1. R3m InGaZnO$_4$ with Sn substituted for 4% of the In atoms (4.9×10²⁰ cm⁻³), Ga/Zn layer-ordered crystal, periodic neutral dopants, pristine r2SCAN cell, no SOC: LAK on r2SCAN geometries (remark: the same calculation in HSE06 missed its lab check) calculated bandgap shift upon doping, measured between the host-like band edges -0.049 eV
2. amorphous Ga$_2$O$_3$ (a-Ga$_2$O$_3$), Ga atom (bonded to 5 O; to 4 O without the defect; 2.91 Å from the defect) at interstitial H (charge -1; as H on metal; nearest metals Ga at 1.5 Å, Ga at 1.9 Å, Ga at 2.9 Å, Ga at 3.2 Å and Ga at 3.3 Å): LAK on r2SCAN geometries (remark: such values missed their lab check; a learned potential made the glass; usually not the lowest form at this charge) ⁷¹Ga quadrupole coupling constant (C_Q) 11.5 MHz